Computed values

Crystal; Space group; Case; Method; Remark; Result
RhPb4Sb3O13; R3m; -; DFT (r2SCAN); -; enthalpy of formation -1.44 eV per atom
fluorite-type platinum dialuminide; Fm-3m; -; Eliashberg theory (on r²SCAN's linear response, with PBEsol's spin-orbit correction); -; "Sommerfeld coefficient γ (r2SCAN, SOC-corrected where applicable) 3.85 mJ/(mol K²); anisotropic Eliashberg T_c (r2SCAN, with any spin-orbit correction) 0.5 K; total EPC strength 0.43; r2SCAN-based isotropic Migdal–Eliashberg critical temperature corrected for spin-orbit interaction where applicable 0.5 K; r2SCAN London penetration depth λ_L in the clean limit, including any SOC correction 31 nm; r2SCAN superconducting coherence length in the clean limit, including any spin-orbit correction 2113 nm"
Ru2O5; C2/c; (301)-oriented surface; DFT (r2SCAN); -; WF 6.33 eV
PbTe2; I4/mcm; -; DFT (r2SCAN); -; total magnetic moment per atom 0.00 Bohr magnetons per atom
AgCuZnSnTe4; I-4; (102) surface; r²SCAN+rVV10; may be polar; γ_surf 0.49 J m-2
ScNdI3; C2/m; -; r²SCAN+rVV10; -; enthalpy of formation -1.24 eV per atom
HfSc5N5; C2/m; -; DFT (r2SCAN); -; V/N 12.5 Å^3/atom
La2MgTiO6 (lanthanum magnesium titanate); P2_1/c; -; DFT (r2SCAN); -; "ρ 6.06 g/cm3; signed distance to the hull of all other phases (positive above) -29 meV atom⁻¹; cohesive energy 6.70 eV per atom"